Hf0.5Zr0.5O2 in the centrosymmetric, antipolar orthorhombic Pbca structure (polar-phase (001) in-plane lattice, ε∥ = +1%, this phase in its lowest-energy epitaxial orientation, single quasirandom Hf16Zr16O64 supercell) was studied in r²SCAN+rVV10, where its volume per cation site equals 33.58 Å³ and its mean in-plane stress (positive if tensile) equals 3.7 GPa.
Within r²SCAN on r²SCAN+rVV10 geometries, the reaction Ge-S + H2O → Ge-OH + H-S of one molecule with one Ge-S bond in GeS2 (amorphous) (for one representative 2.23 Å Ge–S bond, attacked Ge coordinated by 4 S, leaving S by 2 Ge, Ge–S–Ge angle 109°) (remark: not checked against measurements; a learned potential made the glass; other bonds change too) is found to have an energy of the molecule beside the bond before it reacts (relative to the free gas and the empty glass) of -0.08 eV.
The reaction [C4H9S]* + MoCl5 → Cl* + [C4H9S]MoCl4 at a full inhibitor layer of butanethiol (bound by BuSH + OH* → C4H9S* + H2O; 5.6 per nm²), less one molecule per cell, on Cu2O(100) model of the Cu native oxide, with 5.6 bridging OH sites per nm² (simulation cell cross-section 1.43 nm²) was studied in r²SCAN+rVV10 (remark: not checked against measurements; from a constrained structure, not a true saddle; the products lie above the transition state), where its transition-state energy (relative to the separated reactants) equals -0.54 eV.
Within rev-vdW-DF2//r²SCAN+rVV10, the reaction O-H* + HfCl4 → O-HfCl3* + HCl at a full inhibitor layer of acetic acid (bound by AcOH + OH* → C2H3O2* + H2O; 3.8 per nm²), less one molecule per cell, on disordered RuO2 layer on Ru(0001), with 3.8 OH per nm² (a model of ruthenium's native oxide) (1.57 nm² cell) (remark: not checked against measurements; its electronic state is in doubt; one patch of a glass that a learned potential made; other bonds change too; the reference layer relaxed to a lower form) is found to have a reaction energy (from the separated reactants to the separated products) of -1.00 eV.
An O atom (bonded to 4 Zn; to 1 In and 3 Zn without the defect; 2.98 Å from the defect) at an O vacancy holding one H (charge +1; as H on metal; the missing O was bonded to 1 In and 3 Zn; nearest metals In at 1.9 Å, Zn at 2.0 Å, Zn at 2.0 Å, Zn at 2.3 Å and Zn at 3.4 Å) in a-InZnO (In:Zn = 1:3) was studied in LAK on r²SCAN geometries (remark: such values missed their lab check; a learned potential made the glass; includes a lasting rearrangement of the glass), where its quadrupole coupling C_Q of ¹⁷O equals -2.79 MHz.
the appearance of H⁺ from gaseous CuHF under electron impact (co-products: CuF + 2 e⁻) was studied in PBE0-D3(BJ)//ωB97X-D3(BJ) (remark: not checked against measurements), where its thermochemical threshold energy at 0 K equals 15.57 eV.
Within r²SCAN+rVV10, polar orthorhombic (Pca21) HfO2 with Gd on 3.12% of the cation sites and Nb on 3.12% of the cation sites (stress-free, one quasi-random Hf30GdNbO64 cell, lowest unconstrained path found for polarization reversal in 32 formula units) (remark: not checked against measurements) is found to have a switching barrier of 58.1 meV per formula unit.
Within r²SCAN, Ti on Hf's site next to interstitial H in monoclinic HfO2 (P21/c) (in its lowest form at each charge) (remark: the pair may not be bound; the supercell may bias an open shell's anisotropy; not checked against measurements) is found to have a lowest principal value of the elastic dipole (positive if it expands the crystal) (charge -2, Fermi level at the valence band top) of -4.3 eV, a middle principal value of the elastic dipole (positive if it expands the crystal) (charge -2, Fermi level at the valence band top) of 1.1 eV and a highest principal value of the elastic dipole (positive if it expands the crystal) (charge -2, Fermi level at the valence band top) of 10.3 eV.
The band of the rock of CH3 bonded to N (the 2nd highest in wavenumber of 4 such; one mode per cell) at the reacting site after the step N-H* + SiMe3(NMe2) → N-SiMe2(NMe2)* + CH4 on β-Si3N4(0001) (NH2: 6.0 nm⁻², NH: 6.0 nm⁻²) (supercell cross-section 1.5 nm²) was studied in PBEsol (remark: not checked against measurements; the product may have lower forms; rough, from few k-points), where its infrared intensity (per cell, summed over both in-plane directions) equals 1.6 km/mol.
SiH2Cl2(a) → SiH2Cl(a) + Cl(a) on the Si-terminated (110) face of Mo3Si was studied in harmonic transition-state theory on r²SCAN+rVV10//rev-vdW-DF2 (remark: the same calculation in rev-vdW-DF2 missed its lab check on barriers), where its log10 of the forward rate constant in s⁻¹ (200 °C) equals 9.3, its log10 of the forward rate constant in s⁻¹ (300 °C) equals 9.8, its log10 of the forward rate constant in s⁻¹ (400 °C) equals 10.3, its log10 of the backward rate constant in s⁻¹ (300 °C, per site at unit coverages) equals 11.5 and its log10 of the reaction probability per collision from the gas (300 °C) equals 0.0.
An In atom (bonded to 6 O at 2.06 to 2.61 Å) in amorphous oxide with a metal composition of In:Ga:Zn = 2:1:1 (no defects, quench #3) was studied in r²SCAN with semicore states (remark: such values missed their lab check, which had only other elements; a learned potential made the glass), where its quadrupole coupling C_Q of ¹¹⁵In equals 336 MHz.
GeH4 adsorbed on Si0.5Ge0.5(100)-(2×1), with one H on each dimer atom (1.22 nm² cell) was studied in ωB97M-V//r²SCAN+rVV10 (remark: not checked against measurements; one random arrangement of the alloy), where its molecular adsorption energy (negative if bound) equals -0.28 eV.